Within r²SCAN, the Sc-Cu-Ga compound Sc2CuGa3 [P3m1] is found to have a density of states N(E) averaged over approximately EF ± 0.2 eV of 0.198 states/eV per atom, a VRH shear modulus G of 69.46 GPa, a Hill-averaged Young's modulus of 167.3 GPa, a C11 of 195.8 GPa, a C12 of 69.79 GPa and a C13 of 44.80 GPa.
InSbTe2 [Fd-3m] was studied in PBE0 (remark: doubtful: it includes the strain energy of another functional's geometry), where its energy difference ΔE with respect to the R-3m ordered configuration equals 2.960 meV atom⁻¹.
Within PET-OMat-S (machine-learned potential), Sc4S3 (scandium sulfide) [Cmmm] is found to have a VRH shear modulus G of 43.66 GPa, a Hill-averaged Young's modulus of 111.7 GPa, a Hill-averaged Poisson ratio of 0.279, a longitudinal sound velocity vl (polycrystalline) of 6.469 km s⁻¹, a polycrystalline transverse sound velocity of 3.584 km s⁻¹ and a Debye temperature (elastic) of 443.4 K.
kesterite Cu2HgSe4Sn was studied in PBEsol+D3(BJ), where its bulk modulus B0 equals 66 GPa.